ScNiB2 (Pnma), (210) surface, no spin | DFT (r2SCAN) | specific surface energy 2.12 J m-2